crystal	system	theory	net spin on all the In atoms [electrons]	net spin on all the O atoms [electrons]
cubic In2O3	vacancy on the In sublattice, defect charge 0, S = 1/2, In position (6 × O, d_avg = 2.19 Å), ~C2 point symmetry	hybrid DFT (HSE06)	-0.01	1.00